Calculated properties

PET-OMAD-S (machine-learned potential) gives Ge$_2$Si$_3$ in Imma a B$_0$ of 79 GPa.
PBEsol+DMFT predicts that RhPt$_5$ intermetallic in Cmmm (+1.5% biaxial strain in the (010) plane) has a calculated bandgap of 0.0 eV.
HISS+SOC predicts that HfNbV4 in F-43m has a V/N of 15 Å^3/atom.
HSE06 gives Sc3SiC in Pm-3m a DOS near E$_F$ (about ±0.4 eV) of 0.369 states/eV per atom.
HSE06 predicts that B19 AuCd in Pmma has a DOS near E$_F$ (about ±0.4 eV) of 0.255 states/eV per atom and a highest phonon frequency at q = 0 for the cell used in the calculation of 144.1 1/cm.
WC gives sodium calcium bismuth oxide (NaCa$_2$BiO) in P4/mmm a calculated bandgap of 0.6 eV.
HSE06 gives Zr$_3$Sn intermetallic in Pm-3m (remark: doubtful: the k-mesh, or the interpolation on it, may be too coarse) a DOS near E$_F$ (about ±0.2 eV) of 0.905 states/eV per atom and an average Fermi velocity of 2.955 10⁵ m/s.
HSE06 predicts that Mg$_5$SSe$_4$ in Immm has a calculated smallest direct gap of 2.701 eV.
PBEsol predicts that Ag2Cu2TiSe4 in I-42m has a c$_{13}$ of 50.86 GPa, a c$_{33}$ of 95.88 GPa, a c$_{44}$ of 19.45 GPa, a VRH Poisson's ratio of 0.340, a longitudinal acoustic velocity (polycrystalline average) of 3.903 km s⁻¹ and a polycrystalline shear wave velocity of 1.923 km s⁻¹.
CAM-B3LYP predicts that Hg$_3$SSe$_2$ in Cmc2$_1$ (remark: doubtful: the cells may be in different spin or electronic states, so their differences needn't come from the stated change) has a calculated bandgap of 0.8 eV.
HSE12s predicts that Cs$_4$Mg$_2$Cd$_2$As$_3$P in Fmm2 has a calculated bandgap of 1.3 eV.
PBEsol predicts that magnesium zinc chloride (MgZn$_3$Cl$_8$) in C2 has a B$_0$ of 6 GPa.